Computed values

crystal, space group, case, theory, largest shift of a host atom [Å]
Sr2AgGeSi2, Fmmm, "neutral O interstitial (O_i), 24-atom cell", DFT-r2SCAN, 0.279
Pb3CdSn2Te6, Pm, "neutral O interstitial, 24-atom cell", DFT-PBEsol, 0.628
Fr2NiF6, Fm-3m, "neutral H interstitial (H_i), 36-atom cell", DFT-PBEsol, 0.007
Hf3Se4Te2, C2/m, "neutral Se self-interstitial (Se_i), 27-atom cell", r²SCAN+D3(BJ), 2.408
Y2Ni4CuAs3, P-4m2, "neutral Y interstitial, 30-atom cell", DFT-r2SCAN, 2.552
Pt5Zn6, Immm, "neutral O interstitial (O_i), 33-atom cell", DFT-r2SCAN, 0.297
Au6Ag5Cu, Immm, "neutral Au self-interstitial (Au_i), 36-atom cell", DFT-r2SCAN, 2.673
Ga4Al3As7, C2, "neutral O interstitial, 28-atom cell", DFT-PBEsol, 0.744
ZnTiNb2O8, P2, "neutral Ti interstitial, 24-atom cell", DFT-r2SCAN, 0.325
Y3AlO6, R-3, "neutral Y self-interstitial (Y_i), 40-atom cell", DFT-r2SCAN, 0.770
Mo3ReS6Te2, Pmm2, "neutral Te interstitial, 24-atom cell", r²SCAN+D3(BJ), 2.863
BaAu2AlSn, P4/nmm, "neutral antisite Sn on the Au sublattice (Sn_Au) (9-fold site), 30-atom cell", DFT-r2SCAN, 0.245